Computed values

With DFT-HSE06, we obtain for H interstitial near the amorphous La₂O₃/amorphous SiO₂ interface (1.6 Å into the amorphous La2O3 from interface 2, bonded to 1 La + 1 O at charge +1, bonded to 3 La at charge -1) (remark: one site in one model; a metastable level; the H stays a proton, with its electrons on the stack's own atoms; this method missed its lab check; includes rebonding) a vertical charge transition level above the VBM of amorphous La₂O₃ (charge -1 → 0) of -0.17 eV, a reorganization energy in the final charge state, q = -1 → 0 of 2.44 eV and a mass-weighted structural difference between the equilibrium geometries in charge states 0 and -1 of 8.4 amu^½ Å.
With DFT-HSE06, we obtain for an O vacancy near the interface of amorphous La2O3 on amorphous HfO2 (3.5 Å into the amorphous La2O3 from interface 1, at a site bonded to 4 La) (remark: one site in one model; a metastable level; the glass itself may hold the carrier; the defect moves or rebonds away from this site; includes a wider rearrangement of the stack; not converged with the cell's size; a lower structure may be missing; this method missed its lab check; includes rebonding) a vertical charge transition level above the VBM of amorphous La₂O₃ (charge +1 → +2) of 2.91 eV and a mass-weighted structural difference between the equilibrium geometries in charge states +2 and +1 of 16.9 amu^½ Å.